First-principles data

cubic Mn3CrPt12 (Im-3m) | LDA | computed band gap 0.00 eV